According to HSE06 hybrid DFT, MnCu<sub>10</sub>SrSb<sub>4</sub>S<sub>13</sub> in Fmm2, no. 42 has a volume of 20.6 Å^3/atom. According to r2SCAN+rVV10, Cd2Sb2Se3S2 in R3m has a volume of 26.2 Å^3/atom. At the HSE06 hybrid DFT level, GaScCu<sub>2</sub>O<sub>4</sub> in P2/m, no. 10 shows a volume of 11.9 Å^3/atom. According to r2SCAN+rVV10, RhSc<sub>3</sub>S<sub>6</sub> in Fdd2, no. 43 has a volume of 19.9 Å^3/atom. At the r2SCAN meta-GGA level, Ag<sub>9</sub>Sr<sub>3</sub>S<sub>8</sub> in P-3m1, no. 164 shows a volume of 21.7 Å^3/atom. At the r2SCAN meta-GGA level, La<sub>18</sub>CsO<sub>27</sub> in C2/m, no. 12 shows a volume of 20.1 Å^3/atom. At the r2SCAN meta-GGA level, Hf<sub>2</sub>Li<sub>4</sub>O<sub>5</sub> in P1, no. 1 shows a volume of 11.0 Å^3/atom. According to HSE06 hybrid DFT, Al<sub>3</sub>In<sub>2</sub>Cu<sub>5</sub>O<sub>10</sub> in C2/m, no. 12 has a volume of 11.4 Å^3/atom.